First-principles data

Formula	Symmetry	Case	Method	Remark	Energy of formation [eV]
Sn2Mo	I4/mcm	point defect H_i⁰, Mo-rich limit, 24-atom supercell	MS-B86bl	doubtful: it includes the strain energy of another functional's geometry	0.74
ScF3 (scandium(III) fluoride)	R-3c	point defect F_i⁰, Sc-rich limit, 32-atom supercell	HSE06 hybrid DFT	doubtful: it includes the strain energy of another functional's geometry	6.67
Ru3Te8	R-3	neutral Te vacancy (4-fold site), 33-atom cell, Ru-rich	r2SCAN meta-GGA	-	3.12
VMnRbBr6	P312	point defect Vac_Br⁰, relative to the pure elements, supercell of 27 atoms	r2SCAN meta-GGA	doubtful: the reference from which the result counts may be unsound	1.21
W4Mo3	C2/m	neutral W vacancy (site 2 of 2), 28-atom cell, Mo-rich	DFT (PBEsol)	-	3.45
SnCo2Mn	P4/mmm	point defect Co_Mn⁰, relative to the pure elements, supercell of 32 atoms	DFT (PBEsol)	-	0.78
Ba3SiO	Imma	point defect V_Si⁰, relative to the pure elements, supercell of 30 atoms	r2SCAN+rVV10	-	2.42
Rb3CrH6	Fm-3m	neutral Rb vacancy (6-fold site), 40-atom cell, from the pure elements	DFT (PBEsol)	-	2.00
CrMoTa4	P4/mmm	point defect V_Mo⁰, relative to the pure elements, supercell of 24 atoms	DFT (PBEsol)	-	2.94
PtCoIr2	R3m	point defect V_Co⁰, relative to the pure elements, supercell of 36 atoms	r2SCAN meta-GGA	-	1.53
ordered In0.625Ga0.375As0.625Sb0.375	Cm	point defect As_Ga⁰ (site 2 of 3), relative to the pure elements, supercell of 48 atoms	r2SCAN meta-GGA	-	1.60
PdZrMg	P31m	point defect V_Pd⁰ (9-fold site), relative to the pure elements, supercell of 27 atoms	PET-OMAD-S (machine-learned potential)	-	2.73
Al3Cu2Ir	P4/mmm	point defect Al_Cu⁰, relative to the pure elements, supercell of 24 atoms	DFT (PBEsol)	-	1.14
Pd3Pt5	P4/mmm	point defect V_Pd⁰ (site 2 of 2), Pt-rich limit, 32-atom supercell	MACE-MPA-0 (machine-learned potential)	-	1.09
TiPd14Sn	P4/mmm	neutral Ti-on-Pd antisite (site 3 of 5), 32-atom cell, from the pure elements	r2SCAN meta-GGA	-	-2.40
SnCdNa2Cl6	R3	point defect Cd_Na⁰ (site 2 of 2), relative to the pure elements, supercell of 30 atoms	DFT (PBEsol)	-	3.26
RbLiCrO4	P31c	neutral Li vacancy, 42-atom cell, from the pure elements	r2SCAN+rVV10	doubtful: it includes the strain energy of another functional's geometry	5.86
Ir6NbTi5	Immm	point defect V_Ti⁰ (next to 8 Ir, 2 Nb and 2 Ti), relative to the pure elements, supercell of 24 atoms	r2SCAN+SOC	doubtful: it includes the strain energy of another functional's geometry	3.24
Pb3Zr5Se	P63/mcm	point defect Zr_Pb⁰, relative to the pure elements, supercell of 36 atoms	r2SCAN meta-GGA	-	1.73
MoW3TaN5	P3m1	point defect O_i⁰, relative to the pure elements, supercell of 40 atoms	HSE06 hybrid DFT	doubtful: it includes the strain energy of another functional's geometry	3.63
Ag3Pd12V	P4/mmm	point defect Vac_Pd⁰ (site 2 of 5), relative to the pure elements, supercell of 32 atoms	r2SCAN+D3(BJ)-ATM	-	1.20
ordered Ta0.5Nb0.5P	C2	point defect V_Nb⁰ (site 2 of 2), relative to the pure elements, supercell of 36 atoms	r2SCAN meta-GGA	doubtful	4.70
InScGe2O7	C2	point defect V_O⁰ (site 1 of 4), relative to the pure elements, supercell of 33 atoms	MACE-MPA-0 (machine-learned potential)	-	3.64
Sn4ZrHf2Au4	I-42m	point defect Zr_Sn⁰ (site 1 of 2), relative to the pure elements, supercell of 33 atoms	r2SCAN+rVV10	-	2.14